r²SCAN gives cleavage along a (111) plane doped with Sc at Rh sites in Rh [Fm-3m] (4.0 Sc per nm² or 1 per 4 primitive cells of the plane, neutral cell, cut between atomic planes 2.19 Å apart, with Sc on the relaxed surface after cleaving) (remark: r2SCAN probably overstates the clean faces' magnetism) an E_vac − E_F (of the face with Sc) of 4.49 eV.